Simulation summary

When ScZrSnN [P63mc] is calculated with mBEEF (remark: doubtful: it includes the strain energy of another functional's geometry), the formation energy is -1.30 eV per atom. When PdCu4 [I4/m] (+1.5% uniaxial strain along [001]) is calculated with HSE06, the calculated band gap is 0.00 eV. We ran r²SCAN on CaMnF6 [R-3] (remark: doubtful: two programs disagree under PBEsol) and found that its volume is 13.8 Å³ per atom. When ordered PbSe0.25Te0.75 [Pmmm] is calculated with GGA-PBEsol, the lowest optical phonon at the zone centre (negative if imaginary) is -36.18 cm⁻¹. We ran HSE06 on Co5Al2In [I4/mmm] and found that its calculated band gap is 0.00 eV. We ran GGA-PBEsol on the barium lead molybdenum oxide BaPbMo2O8 [I-4] and found that its electron effective mass is 1.29 electron masses. We ran r²SCAN+D3(BJ) on black phosphorus (sheared by +4.5% between the [100] and [001] axes) and found that its lowest optical phonon at the zone centre (negative if imaginary) is 132.6 cm⁻¹. When Ge2Si2Y [P-3m1] is calculated with LDA (remark: doubtful: it includes the strain energy of another functional's geometry), the formation energy is -0.17 eV per atom. When ordered PbGe0.5Si0.5 [P3m1] (at the lattice parameters of Sn2GeSi) is calculated with r²SCAN, the density of states within about 0.2 eV of the Fermi level is 0.267 states/eV per atom. When the potassium bismuth fluoride KBiF4 [I4_1/amd] is calculated with r²SCAN, the calculated band gap is 5.12 eV. When MgHg4Te5 [I-4m2] is calculated with r²SCAN+D3(BJ), the volume is 34.5 Å³ per atom. When Cs4CuO2RbSe [P4/mmm] is calculated with r²SCAN+D4 (remark: doubtful), the hole mass (harmonic mean over directions) is 2.367 m_e. We ran GGA-PBEsol on Ba4MgTe5 [I4/mmm] and found that its elastic constant C13 is 11.30 GPa, its elastic constant C33 is 77.67 GPa, its elastic constant C44 is 11.05 GPa, its Poisson's ratio (Hill average) is 0.271, its longitudinal speed of sound in a polycrystal is 3.308 km/s and its transverse speed of sound in a polycrystal is 1.853 km/s. We ran HSE03 on Al5InAs6 [P-31m] (-3% uniaxial strain along [1-100], other dimensions held) and found that its density of states within about 0.4 eV of the Fermi level is 0.241 states/eV per atom, its energy relative to the unstrained cell is 7.675 meV/atom and its uniaxial stress, positive in tension is -4.421 GPa. We ran GGA-PBEsol on the Ru-Au-Al compound Ru2AuAl3 [P4/mmm] and found that its volume is 13.9 Å³ per atom. We ran AM05 on AuAl4Si [P4/mmm] and found that its formation energy is -0.15 eV per atom. We ran HSE06 on the barium zirconium vanadium oxide BaZrV2O8 [P-3m1] and found that its density is 3.793 g/cm³, its mean distance to the nearest neighbour is 1.815 Å, its lattice constant a is 5.625 Å, its lattice constant c is 7.325 Å and its mean distance from the Zr site to its 6 nearest neighbours is 2.075 Å. We ran HSE06 on CdHg2Se4Te2Zn3 [Cm] (remark: doubtful: the gap is so narrow that the bands may be inverted) and found that its hole mass (harmonic mean over directions) is 0.138 m_e. We ran HISS on Ag2CdSe2SiTe2 [Fmm2] and found that its calculated smallest direct gap is 1.343 eV. We ran SG4 on the Zr-Ag compound Zr4Ag [I4/mmm] and found that its density of states within about 0.2 eV of the Fermi level is 0.871 states/eV per atom. We ran r²SCAN on HfNb5Pd2 [Immm] (+1% biaxial strain in the (100) plane) (remark: without LO-TO splitting) and found that its highest zone-center phonon is 218 cm⁻¹. When the calcium magnesium cadmium oxide CaMgCd2O4 [Cmmm] is calculated with LDA, the electron effective mass is 0.19 electron masses. We ran HSE06 on the Ta-Cu compound TaCu3 [Pm-3m] (at the lattice parameters of VCu3) and found that its lowest optical phonon at the zone centre (negative if imaginary) is 108.3 cm⁻¹. We ran LDA on ordered Hf0.5Zr0.5Zn [P4/mmm] and found that its density of states within about 0.2 eV of the Fermi level is 0.265 states/eV per atom and its mean Fermi velocity is 3.210 10⁵ m/s. We ran HSE06 on ScAlN2 [P4/mmm] (+1.6% biaxial strain in the (001) plane) and found that its calculated smallest direct gap is 1.856 eV. We ran GGA-PBEsol on Li2PRbS4 [I-42m] and found that its calculated band gap is 2.29 eV. We ran RPA@r²SCAN on Se5TeTi3 [P31m] and found that its formation energy is -1.13 eV per atom. When F2O6P2Te [P-3] ((0001) biaxial strain, ε = -1%) is calculated with r²SCANh, the calculated smallest direct gap is 5.121 eV. When the sodium lanthanum hafnium oxide NaLaHfO4 [P4/nmm] is calculated with HSE06, the calculated smallest direct gap is 4.976 eV. When ordered Sn0.3Si0.7 [R3m] is calculated with HSE06 (remark: doubtful), the calculated band gap is 0.40 eV. When SrCuZn2In [Imm2] is calculated with GGA-PBEsol, the lowest optical phonon at the zone centre (negative if imaginary) is 82.55 cm⁻¹, the electron-phonon coupling constant λ is 0.468 and the electrons' mean free path at 300 K is 7.549 nm. When BGaNP [P3m1] (P = 2 GPa) is calculated with PET-MAD-S 1.6 (machine-learned potential), the volume is 11.6 Å³ per atom.